Q: What does PET-OMat-S (machine-learned potential) give for LuAs2P (space group Pm, #6) (remark: without LO-TO splitting)?
A: The top zone-centre optical mode is 322 cm^-1.

Task: estimate the r2SCAN meta-GGA result for CsRbLi2I4 (space group Imm2) (-1% biaxial strain in the (100) plane) (remark: without LO-TO splitting).
Answer: top zone-centre optical mode 324 cm^-1

Q: What does PET-OMAD-S (machine-learned potential) give for K3TaSe3S (space group Cm, #8) (remark: without LO-TO splitting)?
A: The top zone-centre optical mode is 427 cm^-1.

Q: What does MACE-MPA-0 (machine-learned potential) give for BaSrB2Se5 (space group P1, #1) (remark: without LO-TO splitting)?
A: The top zone-centre optical mode is 784 cm^-1.

Task: estimate the DFT (PBEsol) result for ZrPtIn5 (space group P4/mmm, #123) (remark: without LO-TO splitting).
Answer: top zone-centre optical mode 179 cm^-1

Task: estimate the DFT (PBEsol) result for ScHf2Cu3 (space group P4/mmm, #123) (remark: without LO-TO splitting).
Answer: top zone-centre optical mode 214 cm^-1

Task: estimate the r2SCAN meta-GGA result for CdZn4Al2 (space group C2/m, #12) (remark: without LO-TO splitting).
Answer: top zone-centre optical mode 432 cm^-1

Q: What does r2SCAN meta-GGA give for KCuO (space group I4/mmm, #139) ((001) plane strained biaxially by -3%) (remark: without LO-TO splitting)?
A: The top zone-centre optical mode is 637 cm^-1.

Q: What does PET-MAD-S 1.6 (machine-learned potential) give for Rb2LiAlF6 (space group P-3m1, #164) ((11-20) plane strained biaxially by -1%) (remark: without LO-TO splitting)?
A: The top zone-centre optical mode is 727 cm^-1.

Task: estimate the DFT (PBEsol) result for CdHfAs2 (space group R-3m) (remark: without LO-TO splitting).
Answer: top zone-centre optical mode 189 cm^-1

Q: What does DFT (PBEsol) give for half-Heusler LuPdBi (space group F-43m, #216) (remark: without LO-TO splitting)?
A: The top zone-centre optical mode is 148 cm^-1.

Q: What does DFT (PBEsol) give for Mg3BN3 (space group P4/mmm, #123) (under uniaxial strain of +2.4% in the [001] direction) (remark: without LO-TO splitting)?
A: The top zone-centre optical mode is 1721 cm^-1.

Q: What does r2SCAN+D3(BJ) give for CaZnOS (space group P63mc, #186) (under uniaxial strain of -0.75% in the [11-20] direction) (remark: without LO-TO splitting)?
A: The top zone-centre optical mode is 630 cm^-1.

Q: What does HSE06 hybrid DFT give for ZnSbO2I (space group P21/m, #11) (remark: doubtful: it relaxed to a cell whose proportions differ from the given one's by over 8%; without LO-TO splitting)?
A: The top zone-centre optical mode is 642 cm^-1.

Q: What does DFT (PBEsol) give for Zn6S5O (space group Pm, #6) (remark: without LO-TO splitting)?
A: The top zone-centre optical mode is 447 cm^-1.

Task: estimate the r2SCAN meta-GGA result for Ba2MgInZn2Ga4 (space group C222) (remark: without LO-TO splitting).
Answer: top zone-centre optical mode 242 cm^-1

Q: What does EAM (force field) give for AlCu (space group P6/mmm, #191) (under uniaxial strain of +1.2% in the [1-100] direction) (remark: without LO-TO splitting)?
A: The top zone-centre optical mode is 378 cm^-1.

Task: estimate the r2SCAN+rVV10 result for AlPbTe3 (space group P-31m, #162) (remark: without LO-TO splitting).
Answer: top zone-centre optical mode 249 cm^-1

Task: estimate the DFT (PBEsol) result for BeZn4S4Te (space group R3m, #160) (remark: without LO-TO splitting).
Answer: top zone-centre optical mode 586 cm^-1

Task: estimate the r2SCAN meta-GGA result for Sr2H3Br (space group P-3m1, #164) (using the Ba2H3Br cell parameters) (remark: without LO-TO splitting).
Answer: top zone-centre optical mode 830 cm^-1

Task: estimate the DFT (PBEsol) result for KLi4NBr2 (space group R-3m, #166) (remark: without LO-TO splitting).
Answer: top zone-centre optical mode 675 cm^-1

Q: What does r2SCAN meta-GGA give for Ba2SeS2 (space group C2/m, #12) (remark: without LO-TO splitting)?
A: The top zone-centre optical mode is 244 cm^-1.

Task: estimate the r2SCAN meta-GGA result for Rb2AuH5 (space group I4mm, #107) ((001) plane strained biaxially by +2.4%) (remark: without LO-TO splitting).
Answer: top zone-centre optical mode 2071 cm^-1

Task: estimate the rVV10 result for TiS3 (space group Cmcm, #63) ((010) plane strained biaxially by +0.75%) (remark: without LO-TO splitting).
Answer: top zone-centre optical mode 530 cm^-1
As measured, unstrained TiS3 (P21/m) has a highest zone-centre phonon of 559 cm⁻¹ (Ag diatomic S-S stretch, Raman).